- RuSi(211) surface (Pm-3m): RPBE//rev-vdW-DF2 (remark: not checked against measurements) surface energy γ 1.71 J/m2